First-principles data

When trigonal Sn<sub>3</sub>As<sub>4</sub> (space group P-3m1) is calculated with r2SCAN+rVV10, the net magnetic moment is 0.0 μB/atom.
Experimentally, ZrO2 (phase not stated) has a formation enthalpy of -1101.3 kJ/mol (298 K). We ran r2SCAN+rVV10 on t-ZrO<sub>2</sub> and found that its formation energy is -3.8 eV/atom.
We ran DFT-r2SCAN on triclinic La<sub>2</sub>SiO<sub>4</sub> (space group P-1) and found that its volume is 16 Å³/atom.
When monoclinic ThScMnO<sub>5</sub> (space group P2<sub>1</sub>/c) is calculated with r2SCAN+U, the volume is 12 Å³/atom.